Ag3TcI2Cl6 (C2/m) was studied in r2SCAN+rVV10, where its V/N equals 25.4 Å³ per atom.

Mn2Zn6Al intermetallic (Fmmm) was studied in r2SCAN, where its V/N equals 14.0 Å³ per atom.